DFT results

| Formula | Space group | System | Method | Result | lab value |
|---|---|---|---|---|---|
| Mg₄TiN₄ | P1̄ | - | r2SCAN meta-GGA | magnetic moment 0.00 μB/atom | - |
| RhVO₄ | P2₁ | non-spin-polarized | r²SCAN+U | crystallographic density Dx 6.07 g/cc | - |
| V4S7 | P21/m | - | r2SCAN meta-GGA | TD-DFT reflectivity R at λ = 58.4 nm 11.0 %; TD-DFT reflectivity R at λ = 30.4 nm 0.06 %; attenuation length at a wavelength of 58.4 nm from time-dependent DFT 12.6 nm; attenuation length at a wavelength of 30.4 nm from time-dependent DFT 105.6 nm | - |
| α-KrF2 | I4/mmm | (110) surface | r²SCAN+rVV10 | IP 8.51 eV | - |
| C₆Cl₆(101) | P2₁/c | - | r²SCAN+rVV10 | surface formation energy 0.11 J/m² | - |
| Cu2ZnSiS4 | Pc | - | HSE06 hybrid DFT | calculated minimum vertical gap between the valence and conduction bands 3.05 eV; crystallographic density Dx 3.94 g/cc; E_compound − E_competing phases -27 meV atom⁻¹ | Cu2ZnSiS4 (wurtz-stannite, Pmn21): smallest direct gap 3.39 eV (single crystal, E perpendicular to c, extrapolated to 0 K, piezoreflectance); Cu2ZnSiS4 (β, orthorhombic): density 3.981 g/cm³ (180 K, X-ray density) |
| ordered HgAs₀.₇₅P₁.₂₅ | P1 | - | HSE06 hybrid DFT | calculated bandgap 0.94 eV | - |
| ScCuAu | Cmcm | - | BEEF-vdW | volume 18.0 Å3/atom | - |